First-principles data

formula  space group  functional  crystal density [g/cm³]
GeOF2  C2/c  rev-vdW-DF2  4.85